DFT results

Al3Pd4La [C2/m], (0001) biaxial strain, ε = +1%; hybrid DFT (HSE06); density of states N(E) averaged over approximately EF ± 0.2 eV 0.377 states/eV per atom
Al3CoNb2 [R-3m]; DFT (r2SCAN); density of states N(E) averaged over approximately EF ± 0.2 eV 0.774 states/eV per atom; VRH shear modulus G 111.4 GPa; Young's modulus E in the Hill approximation 275.1 GPa; elastic tensor component C11 315.9 GPa; elastic tensor component C12 84.79 GPa; elastic tensor component C13 110.8 GPa
Li4Au5 [I4/mmm]; LDA (VWN) (remark: doubtful); density of states N(E) averaged over approximately EF ± 0.2 eV 0.344 states/eV per atom
HfReSe3Te [P3m1]; vdW-DF2; density of states N(E) averaged over approximately EF ± 0.2 eV 0.612 states/eV per atom; near-EF spin polarization 46.50 %; maximum local spin moment 0.958 Bohr magnetons
CdCu7 [Fm-3m], at p = 10 GPa; DFT (r2SCAN); density of states N(E) averaged over approximately EF ± 0.2 eV 0.287 states/eV per atom
Al4ZnY [F-43m]; AM05; density of states N(E) averaged over approximately EF ± 0.2 eV 0.696 states/eV per atom
Sc2Y2O [P4/mmm]; DFT (r2SCAN); density of states N(E) averaged over approximately EF ± 0.2 eV 1.040 states/eV per atom
ScYSb [P4/nmm]; PBEsol+SOC; density of states N(E) averaged over approximately EF ± 0.2 eV 0.890 states/eV per atom
O3-cobalt dioxide; r²SCAN+D3(BJ); density of states N(E) averaged over approximately EF ± 0.2 eV 0.665 states/eV per atom; average Fermi velocity 1.767 10⁵ m/s; near-EF spin polarization -97.94 %; maximum local spin moment 0.713 Bohr magnetons
PtMn5 [Pmmm], using the Mn5Co cell parameters; TASK; density of states N(E) averaged over approximately EF ± 0.2 eV 0.817 states/eV per atom
Ni3Co3Ge2Si2 [Cm]; vdW-DF3-opt1; density of states N(E) averaged over approximately EF ± 0.2 eV 0.752 states/eV per atom
HfPo [P63/mmc]; N12 (remark: doubtful: the average over energy may be far from the value at the Fermi level itself, and can even change the other way); density of states N(E) averaged over approximately EF ± 0.2 eV 0.512 states/eV per atom